Simulation summary

formula, functional, remark, result
"(Cl_S–V_S) pair, both in one S plane, in free-standing trigonal-prismatic (2H) monolayer WS2", r2SCAN+rVV10, -, charge state with the lowest formation energy at midgap E_F 0.00 e
Bi on Se's site in free-standing monolayer 2H-MoSe2, r2SCAN+rVV10, -, charge state with the lowest formation energy at midgap E_F -1 e
"substitutional Ru–Se vacancy complex, with Ru at the W site, in freestanding monolayer 2H-WSe2", r2SCAN+rVV10, -, charge state with the lowest formation energy at midgap E_F 0.00 e
"2H-MoS2 (monolayer, free-standing), defect: NO_S", rev-vdW-DF2, the same atoms are lower as another defect, charge state with the lowest formation energy at midgap E_F 0.00 e
Cu_Hf in free-standing monolayer 1T-HfS2, rev-vdW-DF2, a further charge may be stable, charge state with the lowest formation energy at midgap E_F -1 e
substitutional vanadium at the Pt site in free-standing monolayer 1T-PtSe2, r2SCAN+rVV10, -, charge state with the lowest formation energy at midgap E_F 0.00 e
In on B's site beside a vacancy of N in free-standing monolayer h-BN, r2SCAN+rVV10, -, charge state with the lowest formation energy at midgap E_F 0.00 e
In on Sn's site beside a vacancy of S in free-standing monolayer 1T-SnS2, rev-vdW-DF2, -, charge state with the lowest formation energy at midgap E_F 1 e
"nickel adatom on a single layer of GaSe in vacuum, with no substrate", dielectric-dependent range-separated hybrid r2SCAN, -, charge state with the lowest formation energy at midgap E_F 0.00 e; q_max (stable charge states) 1 e; most negative thermodynamically stable charge -1 e
Cu atom at an interstitial site inside a suspended 2H-MoTe2 monolayer, r2SCAN+rVV10, -, charge state with the lowest formation energy at midgap E_F 0.00 e
an adatom of P on free-standing monolayer phosphorene, rev-vdW-DF2, -, charge state with the lowest formation energy at midgap E_F 0.00 e
C at the S site of a free-standing 2H-phase Janus MoSSe monolayer, dielectric-dependent range-separated hybrid r2SCAN, -, charge state with the lowest formation energy at midgap E_F 0.00 e; q_max (stable charge states) 1 e; most negative thermodynamically stable charge -1 e
interstitial Se inside the layer in free-standing monolayer WSSe (Janus 2H), rev-vdW-DF2, -, charge state with the lowest formation energy at midgap E_F 0.00 e
"1T-ZrS2 (monolayer, free-standing), defect: S adatom", HSE06, -, charge state with the lowest formation energy at midgap E_F 0.00 e; q_max (stable charge states) 2 e; most negative thermodynamically stable charge -2 e